First-principles data

We ran PBEsol ΔSCF on r2SCAN+rVV10 geometries on a Cl atom (in CH3Cl3MoO; bonded to Mo; accepting an H bond from O; one of 3 alike) of the adsorbed product of the step O-MoCl4* + MeOH → O-MoCl3(OMe)* + HCl (earlier: MoCl5 binds at O-H and loses Cl as HCl) on SiO₂(101) (α-cristobalite, single SiOH: 4.9 nm⁻²) (coverage 0.61 × 10¹⁴ cm⁻²) (remark: its lab check passed, but had no case like this; the product may have lower forms) and found that its Cl 2p3/2 XPS binding energy referred to the vacuum level of the surface before adsorption and calibrated to a single measured peak is 204.48 eV.
We ran HSE06 ΔSCF on r2SCAN+rVV10 geometries on a Cl atom (bonded to Ta, and to Si of the surface; one of 2 alike) of intact adsorbed TaCl5 on clean Si(100)-p(2×2) surface with asymmetric dimers (coverage 0.85 × 10¹⁴ cm⁻²) (remark: its lab check passed, but had no case like this; partly dissociated, with a bond stretched by over 18%; at best metastable, as a reacted form is lower) and found that its Cl 2p3/2 XPS binding energy referred to the vacuum level of the surface before adsorption and calibrated to a single measured peak is 204.48 eV.
When a Cl atom (bonded to Ru of the surface; one of 3 alike) of reacted InCl3 (split into In (on Ru) and 3 × Cl (on Ru)) on Ru(0001) with one hcp-bound O atom per four top-layer Ru atoms (2×2 periodicity) (coverage 0.99 × 10¹⁴ cm⁻²) is calculated with PBEsol ΔSCF on r2SCAN+rVV10 geometries (remark: its lab check passed, but had no case like this; other products may be lower), the Cl 2p3/2 binding energy (referenced to the Fermi level, calibrated to one measured line) is 197.42 eV.
We ran PBEsol ΔSCF on r2SCAN+rVV10 geometries on a Cl atom (bonded to Ti of the surface) of the adsorbed product of the step HfCl4 → HfCl3* + Cl* on clean rutile-TiO₂(110) slab (coverage 0.87 × 10¹⁴ cm⁻²) (remark: its lab check passed, but had no case like this; the product may have lower forms) and found that its Cl 2p3/2 XPS binding energy referred to the vacuum level of the surface before adsorption and calibrated to a single measured peak is 203.91 eV.
We ran PBEsol ΔSCF on r2SCAN+rVV10 geometries on a Cl atom (bonded to Si; accepting 2 H bonds from O; one of 2 alike) of intact adsorbed Si2Cl6 on hydroxylated (0001) surface of α-Al₂O₃ with a bridging OH density of 15.3 nm⁻² (coverage 0.73 × 10¹⁴ cm⁻²) (remark: its lab check passed, but had no case like this; partly dissociated, with a bond stretched by over 18%; a bond of the surface opens) and found that its Cl 2p3/2 XPS binding energy referred to the vacuum level of the surface before adsorption and calibrated to a single measured peak is 202.28 eV.
We ran PBEsol ΔSCF on r2SCAN+rVV10 geometries on a Cl atom (in Cl3Hf; bonded to Hf; one of 2 alike) of the adsorbed product of the step O-H* + HfCl4 → O-HfCl3* + HCl on amorphous InGaZnO4 with 6.9 OH per nm² (coverage 0.86 per nm²) (remark: its lab check passed, but had no case like this; one small patch, and a learned potential made the glass; the surface is metastable, as it has a lower form; the product may have lower forms) and found that its Cl 2p3/2 XPS binding energy referred to the vacuum level of the surface before adsorption and calibrated to a single measured peak is 203.95 eV.
When a Cl atom (bonded to Ti, and to Hf of the surface) of intact adsorbed TiCl4 on amorphous HfO₂ bearing 6.7 OH groups per square nanometer (coverage 0.84 × 10¹⁴ cm⁻²) is calculated with PBEsol ΔSCF on r2SCAN+rVV10 geometries (remark: its lab check passed, but had no case like this; one small patch, and a learned potential made the glass; a bond of the surface opens), the Cl 2p3/2 XPS binding energy referred to the vacuum level of the surface before adsorption and calibrated to a single measured peak is 203.16 eV.
When a Cl atom (bonded to Ti, and to Mo of the surface) of intact adsorbed TiCl4 on Mo(110)-(2×1) with 0.5 ML of O in threefold hollow sites (coverage 0.89 × 10¹⁴ cm⁻²) is calculated with r2SCAN ΔSCF on r2SCAN+rVV10 geometries (remark: its lab check passed, but had no case like this; partly dissociated, with a bond stretched by over 18%; at best metastable, as a reacted form is lower), the Cl 2p3/2 binding energy (referenced to the Fermi level, calibrated to one measured line) is 198.85 eV.
When a Cl atom (bonded to Si, and to W of the surface) of intact adsorbed SiMe3Cl on pristine W(110) (coverage 0.88 × 10¹⁴ cm⁻²) is calculated with r2SCAN ΔSCF on r2SCAN+rVV10 geometries (remark: its lab check passed, but had no case like this; at best metastable, as a reacted form is lower), the Cl 2p3/2 binding energy (referenced to the Fermi level, calibrated to one measured line) is 199.94 eV.
When a Cl atom (in Cl3Si; bonded to Si; one of 2 alike) of reacted SiCl4 (split into Cl3Si (on N and Si) and Cl (on Si)) on clean β-Si₃N₄(0001) surface (coverage 0.67 × 10¹⁴ cm⁻²) is calculated with HSE06 ΔSCF on r2SCAN+rVV10 geometries (remark: its lab check passed, but had no case like this; the surface is metastable, as it has a lower form; other products may be lower), the Cl 2p3/2 XPS binding energy referred to the vacuum level of the surface before adsorption and calibrated to a single measured peak is 205.62 eV.
When a Cl atom (in ClMoO2; bonded to Mo) of the adsorbed product of the step O-H* + MoO2Cl2 → O-MoO2Cl* + HCl on Si₀.₅Ge₀.₅(100) with Si–OH and Ge–H on every dimer, alternating sides along the dimer row (coverage 0.82 × 10¹⁴ cm⁻²) is calculated with r2SCAN ΔSCF on r2SCAN+rVV10 geometries (remark: its lab check passed, but had no case like this; one random arrangement of the alloy; the product may have lower forms; less sure, as electrons probably drifted into a level that the hole pulls down), the Cl 2p3/2 XPS binding energy referred to the vacuum level of the surface before adsorption and calibrated to a single measured peak is 204.26 eV.
When a Cl atom (in Cl3Sn; bonded to Sn, and to Ir of the surface; one of 3 alike) of reacted SnCl4 (split into Cl3Sn (on Ir) and Cl (on Ir)) on bare Ir(111) (coverage 0.98 per nm²) is calculated with r2SCAN ΔSCF on r2SCAN+rVV10 geometries (remark: its lab check passed, but had no case like this; other products may be lower), the Cl 2p3/2 binding energy (referenced to the Fermi level, calibrated to one measured line) is 197.67 eV.
We ran PBEsol ΔSCF on r2SCAN+rVV10 geometries on a Cl atom (bonded to Al and 2 Ru of the surface) of reacted AlMeCl2 (split into CH3AlCl (on Ru) and Cl (on Al and Ru)) on bare RuAl(110) surface (coverage 1.00 × 10¹⁴ cm⁻²) (remark: its lab check passed, but had no case like this; other products may be lower) and found that its Cl 2p3/2 binding energy (referenced to the Fermi level, calibrated to one measured line) is 198.97 eV.
We ran PBEsol ΔSCF on r2SCAN+rVV10 geometries on a Cl atom (bonded to Mo, and to 2 Cu of the surface; one of 2 alike) of intact adsorbed MoOCl4 on pristine Cu(111) (coverage 1.14 × 10¹⁴ cm⁻²) (remark: its lab check passed, but had no case like this; at best metastable, as a reacted form is lower) and found that its Cl 2p3/2 binding energy (referenced to the Fermi level, calibrated to one measured line) is 198.87 eV.
When a Cl atom (in ClMoO2; bonded to Mo) of the adsorbed product of the step MoO2Cl2 → MoO2Cl* + Cl* on (111)-oriented bixbyite In₂O₃ with a bare surface (coverage 0.56 × 10¹⁴ cm⁻²) is calculated with r2SCAN ΔSCF on r2SCAN+rVV10 geometries (remark: its lab check passed, but had no case like this; the product may have lower forms), the Cl 2p3/2 XPS binding energy referred to the vacuum level of the surface before adsorption and calibrated to a single measured peak is 205.21 eV.
When a Cl atom (in ClSn; bonded to Sn, and to Al of the surface) of reacted SnCl4 (split into Cl3Sn (on Al and Ni) and Cl (on Al and Ni)) on bare NiAl(110) surface (coverage 1.08 × 10¹⁴ cm⁻²) is calculated with RPBE ΔSCF on r2SCAN+rVV10 geometries (remark: its lab check passed, but had no case like this; other products may be lower), the Cl 2p3/2 binding energy (referenced to the Fermi level, calibrated to one measured line) is 198.42 eV.